Calculated properties

When hexagonal LiGdPb6 [No. 194] is calculated with r2SCAN (remark: the magnetic order is undecided), the maximum on-site magnetic moment is 7.14 μB, the saturation magnetization is 0.37 T and the Fermi-level spin polarization magnitude is 19 %.
When orthorhombic Ce3Au4Si4 [No. 71] is calculated with r2SCAN (remark: the magnetic order is undecided), the maximum on-site magnetic moment is 0.97 μB, the saturation magnetization is 0.15 T, the Fermi-level spin polarization magnitude is 28 % and the lowest energy among non-FM spin configurations, referenced to FM is 1 meV per magnetic atom.
When hexagonal Mn3Ru3Si2P [No. 189] is calculated with r2SCAN, the maximum on-site magnetic moment is 3.70 μB, the saturation magnetization is 1.24 T, the Fermi-level spin polarization magnitude is 43 % and the lowest energy among non-FM spin configurations, referenced to FM is 66 meV per magnetic atom.
When monoclinic K2FeI4 [No. 11] is calculated with r2SCAN+rVV10, the maximum on-site magnetic moment is 3.43 μB, the saturation magnetization is 0.00 T and the lowest energy among non-FM spin configurations, referenced to FM is -3 meV per magnetic atom.